DFT results

Crystal & Symmetry & System & Method & Remark & Result \\
\hline
amorphous In-Ga mixed oxide with a molar In-to-Ga ratio of 3:1 & - & O atom (bonded to 2 In and 1 Ga; 3.97 Å from the defect) at interstitial H (charge -1; as H on metal; nearest metals In at 1.8 Å, In at 2.1 Å, In at 3.1 Å, In at 3.5 Å and In at 3.7 Å) & LAK on r2SCAN geometries & such values missed their lab check; a learned potential made the glass; usually not the lowest form at this charge & oxygen-17 quadrupolar coupling C_Q 5.61 MHz \\
electron-induced heterolytic dissociation FeI(CO)$_3$ → FeI(CO)$_2$⁻ + CO⁺ in the gas phase & - & - & PBE0-D3(BJ)//ωB97X-D3(BJ) & not checked against measurements; the double hybrid and the other functionals disagree; a ground state's spin is unsure & thermodynamic energy threshold E$_{thr}$ at 0 K 12.71 eV \\
WSi$_2$ & No. 139 & N atoms randomly occupying interstitial sites, 3.2 per 100 lattice sites & LDA on PBEsol geometries & - & N(E$_F$) 0.13 states/(eV atom) \\
gaseous Rh(hfac)(C2H4)⁺ & - & doublet, cation of: (ethylene)(hexafluoroacetylacetonato)rhodium & ωB97X-D3(BJ) & - & q$_{Hirshfeld}$(Rh) 0.72 e; Hirshfeld charge on the hexafluoroacetylacetonato ligand 0.02 e; Hirshfeld charge of the ethene ligand 0.26 e; integrated spin density on the Rh atom (Hirshfeld partitioning) 0.97; Hirshfeld spin population on the hexafluoroacetylacetonato ligand 0.03; Hirshfeld spin population on the ethylene ligand 0.01 \\
InGaZnO$_4$ & No. 10 & aluminum on the gallium site next to a zinc antisite on the gallium site, Ga and Zn ordered in rows, charge -1, atom: Al with 5 O at 1.78 to 1.95 Å, part of the defect & PBEsol ΔSCF on r2SCAN geometries & such values missed their lab check, which had only other elements & Al 2p core-level binding energy shift relative to substitutional Al on the Ga site in charge state 0 -0.55 eV \\
near-interface V_O, amorphous HfO$_2$ on 1L MoS$_2$ & - & 1.1 Å into the amorphous HfO2 from interface 1, total charge +2, reaction: H in the O vacancy + H on a nearby anion → the vacancy + H2 & HSE06+D3(BJ) & one path at one site in one model; may include a change elsewhere in the stack; the reactants have a lower arrangement; not checked against measurements & barrier for the forward reaction 1.19 eV; energy change of the reaction (products minus reactants) -0.04 eV \\
Si0.5Ge0.5(100), with OH on each dimer's Si and H on its Ge, on alternate sides of the row & - & reaction O-H* + HfCl4 → O-HfCl3* + HCl (first ligand exchange), 1.22 nm² cell & ωB97M-V//r2SCAN+rVV10 & r2SCAN+rVV10 missed its lab check on barriers; one random arrangement of the alloy & E$_a$ from the adsorbed state 0.90 eV; TS energy vs. separated reactants -0.43 eV; reverse reaction barrier relative to the adsorbed product state 0.46 eV; overall activation energy, largest rise from any state to a later one, with desorption included 0.90 eV \\
adatom-bearing Co(0001) & - & reaction Co(CH3COO)* → Co(CH3COO)(g) at the added Co atom (originally bonded to 3 Co), 1.31 nm² cell & r2SCAN+rVV10 & not checked against measurements; its electronic state is in doubt & energy cost of releasing the etch product from the surface into the gas phase 4.59 eV \\